DFT results

An O atom (bonded to 1 In and 3 Zn; 3.10 Å from the defect) at an O vacancy (charge 0; the missing O was bonded to 3 Zn; nearest metals Zn at 1.5 Å, Zn at 1.7 Å, Zn at 1.7 Å, Zn at 2.9 Å and Zn at 3.2 Å) in amorphous In-Zn oxide (In:Zn = 1:2) was studied in DFT-r2SCAN (remark: not checked against measurements; a learned potential made the glass; with the core hole its sign may differ), where its ΔE_B(O 1s, initial state) with respect to the pristine-film O average equals 0.39 eV and its O 1s binding energy shift in the initial-state approximation, relative to the same atom without the defect equals 0.09 eV.
An O atom (neighbours Ga at 1.81 Å (which has 4 O), Ga at 2.01 Å (6 O), In at 2.22 Å (3 O); 3.68 Å from the defect) at an O vacancy holding one H (charge -1; as H on metal; the missing O was bonded to 1 In and 2 Ga; nearest metals Ga at 1.6 Å, Ga at 2.0 Å, In at 2.2 Å, Ga at 3.3 Å and Ga at 3.3 Å) in a-InGaO (In:Ga = 1:5) was studied in DFT-r2SCAN (remark: not checked against measurements; a learned potential made the glass; metals trap two of the electrons, and in HSE06 such forms are almost never as stable as charge +1; without the cell's charged background, about 0.2 eV higher per unit of positive charge; with the core hole its sign may differ), where its ΔE_B(O 1s, initial state) with respect to the pristine-film O average equals -0.44 eV and its O 1s binding energy shift in the initial-state approximation, relative to the same atom without the defect equals -0.42 eV.
Within DFT-r2SCAN, an O atom (bonded to 2 In and 2 Zn; 2.94 Å from the defect) at an O vacancy with one H 2.4 Å away (charge -1; as H on metal; the missing O was bonded to 3 In and 1 Ga; the metals nearest to the vacant site are Ga at 1.4 Å, In at 1.9 Å, In at 2.1 Å, In at 2.5 Å and Ga at 3.4 Å) in non-crystalline InGaZnO4 (remark: not checked against measurements; a learned potential made the glass; it may ionize in a larger cell; metals trap two of the electrons, and in HSE06 such forms are almost never as stable as charge +1; without the cell's charged background, about 0.2 eV higher per unit of positive charge; with the core hole its sign may differ) is found to have a ΔE_B(O 1s, initial state) with respect to the pristine-film O average of -0.70 eV and an O 1s binding energy shift in the initial-state approximation, relative to the same atom without the defect of -0.14 eV.
An O atom (bonded to 1 In and 2 Ga; 2.50 Å from the defect) at an O vacancy (charge +2; the missing O was bonded to 1 In and 3 Ga; nearest metals Ga at 1.8 Å, Ga at 2.3 Å, In at 2.8 Å, Ga at 3.2 Å and Ga at 3.5 Å) in a-InGaO (In:Ga = 1:2) was studied in DFT-r2SCAN (remark: not checked against measurements; a learned potential made the glass; without the cell's charged background, about 0.2 eV higher per unit of positive charge; with the core hole its sign may differ), where its ΔE_B(O 1s, initial state) with respect to the pristine-film O average equals 0.36 eV and its O 1s binding energy shift in the initial-state approximation, relative to the same atom without the defect equals 0.02 eV.
Within DFT-r2SCAN, an O atom (bonded to 4 Ga; 3.88 Å from the defect) at an O vacancy holding two H (charge 0; as two H on metals; the missing O was bonded to 3 Ga; nearest metals Ga at 1.8 Å, Ga at 2.1 Å, Ga at 2.2 Å, Ga at 3.1 Å and Zn at 3.4 Å) in a-GaZnO (Ga:Zn = 5:1) (remark: not checked against measurements; a learned potential made the glass; with the core hole its sign may differ) is found to have a ΔE_B(O 1s, initial state) with respect to the pristine-film O average of 0.57 eV and an O 1s binding energy shift in the initial-state approximation, relative to the same atom without the defect of 0.14 eV.